Calculated properties

Formula	System	Method	Average distance between the defect Al atom and 2 neighboring O atoms [Å]	net integrated spin magnetization [μB]
m-ZrO2	aluminum substitutional on zirconium, q = -1, point group C1	r²SCAN	1.899	0